DFT results

| compound | symmetry | system | method | remark | substitutional energy [eV] |
|---|---|---|---|---|---|
| RbPS3 | Immm | Sb substituting for P, 1 in 8 | MACE-MPA-0 (machine-learned potential) | - | 1.21 |
| tetragonal Hf3Te2 | I4/mmm | copper-on-hafnium substitution (CuHf) (13-fold site), 1 out of 15 | PET-OMat-S (machine-learned potential) | doubtful: it includes the strain energy of another functional's geometry | 1.44 |
| cubic MnAu2Ga | Fm-3m | cadmium-on-gallium substitution (CdGa), 1 out of 8 | SevenNet-l3i5 (machine-learned potential) | - | 0.16 |
| tetragonal La8PtPd5 | I-4 | gold-on-palladium substitution (AuPd) (site 1 of 2), 1 out of 10 | PET-OMat-S (machine-learned potential) | - | 0.08 |
| triclinic Ba2PN3 | P-1 | strontium-on-barium substitution (SrBa) (11-fold site), 1 out of 12 | DFT (PBEsol) | - | -0.18 |
| In7Sn2 | P-31m | Pb substituting for Sn, 1 in 6 | r2SCAN meta-GGA | - | -0.18 |
| tetragonal TaCo4Al3 | I4/mmm | zinc-on-aluminum substitution (ZnAl) (site 2 of 2), 1 out of 12 | DFT-LDA | doubtful: it includes the strain energy of another functional's geometry | 0.99 |
| orthorhombic HfPtSi | Pnma | germanium-on-silicon substitution (GeSi), 1 out of 8 | DFT-LDA | doubtful: it includes the strain energy of another functional's geometry | 0.59 |
| trigonal WMoS3Se | P-3m1 | iodine-on-selenium substitution (ISe), 1 out of 6 | DFT-LDA | doubtful: it includes the strain energy of another functional's geometry | 1.42 |
| orthorhombic YAu2Ga2 | Cmme | zinc-on-gallium substitution (ZnGa) (4-fold site), 1 out of 12 | HSE06 hybrid DFT | - | 0.19 |
| W3Al | Pm-3n | Cd substituting for Al, 1 in 8 | DFT (PBEsol) | - | 2.19 |
| W4S7Te | Pm | Cl substituting for S (site 7 of 7), 1 in 28 | rVV10 | - | 1.19 |
| orthorhombic Sb2Se3 | Pnma | chlorine-on-selenium substitution (ClSe) (3-fold site), 1 out of 24 | rev-vdW-DF2 | - | -0.40 |
| trigonal Zr3RuRh2 | P-3m1 | scandium-on-zirconium substitution (ScZr) (next to 5 Rh and 3 Ru), 1 out of 18 | SevenNet-0 (machine-learned potential) | - | -0.59 |
| orthorhombic GaB4P5 | Imm2 | silicon-on-boron substitution (SiB) (site 1 of 2), 1 out of 12 | PET-MAD-S 1.6 (machine-learned potential) | - | 0.59 |
| monoclinic MgFeF4 | C2/c | oxygen-on-fluorine substitution (OF) (next to 1 Fe and 2 Mg), 1 out of 16 | AM05 | doubtful: it includes the strain energy of another functional's geometry | 0.86 |
| orthorhombic Y2AgCu4Ga3 | C222 | silicon-on-gallium substitution (SiGa) (4-fold site), 1 out of 9 | HSE06 hybrid DFT | doubtful: it includes the strain energy of another functional's geometry | 0.08 |
| orthorhombic La5Rh2Ge | Fmmm | arsenic-on-germanium substitution (AsGe), 1 out of 4 | r2SCAN meta-GGA | - | -1.14 |
| A15 Cr3Si | - | palladium-on-silicon substitution (PdSi), 1 out of 8 | PET-OMat-S (machine-learned potential) | - | 2.37 |
| monoclinic SnGe3Te4 | Pm | copper-on-germanium substitution (CuGe) (site 2 of 3), 1 out of 12 | HSE06 hybrid DFT | doubtful: it includes the strain energy of another functional's geometry | 0.00 |
| hexagonal SrAuAs | P-6m2 | mercury-on-gold substitution (HgAu) (site 2 of 2), 1 out of 12 | optB86b-vdW | doubtful: it includes the strain energy of another functional's geometry | 0.97 |
| HfCuSn | P63mc | Ti substituting for Hf, 1 in 12 | SevenNet-l3i5 (machine-learned potential) | - | 0.20 |
| PuIr2 | Fd-3m | Zr substituting for Pu, 1 in 8 | DFT (PBEsol) | - | 0.14 |
| trigonal Ca9Sn3O2 | P-3m1 | indium-on-tin substitution (InSn) (site 2 of 2), 1 out of 6 | r2SCAN meta-GGA | - | 1.09 |